| Crystal | Case | Functional | Remark | Fermi contact hyperfine constant of ⁷⁵As [MHz] | b(⁷⁵As) (anisotropic hf term, A∥ = a + 2b) [MHz] |
|---|---|---|---|---|---|
| gallium(III) arsenide | Zr at the Ga position (Zr_Ga), charge 0, spin 1/2, about D2 symmetry, nucleus: As with 3 Ga at 2.44 to 2.45 Å and 1 Zr at 2.61 Å, 2.61 Å from the atom with the most spin, mean of 4 alike | DD-PBE0 on HSE06 geometries | the isotropic part lacks core polarization | -37.0 | -2.32 |